r²SCAN+rVV10 predicts that C$_{2}$H$_{6}$/hexagonal La$_{2}$O$_{3}$(0001) (clean) (intact molecule, surface coverage 0.83 nm^-2) has a d$_{min}$(C_ads-La_surf) of 3.34 Å, a largest change in C-H bond length on adsorption of 0.004 Å and a largest Δd(C-C) on adsorption of -0.001 Å.